{"formula": "EuAl", "sg": "#59", "xc": "r2SCAN", "smallest aluminum–aluminum separation d_min [angstrom]": 2.70, "Eu–Al nearest-neighbor distance [angstrom]": 3.21}
{"formula": "Ti2FeNi", "sg": "#123", "xc": "r2SCAN", "DOS at EF [per eV per atom]": 0.92}